First-principles data

| compound | symmetry | case | method | result |
|---|---|---|---|---|
| La₅Ni₂Al₃ | #63 | - | DFT (r2SCAN) | density 5.80 g/cm³; energy above competing phases 3 meV/atom; cohesive energy 4.39 eV/atom; states at Fermi level 0.84 per eV per atom |
| Cu4TiTe4 | I-42m | (112) surface | DFT (r2SCAN) | surface energy 0.5 J/m2 |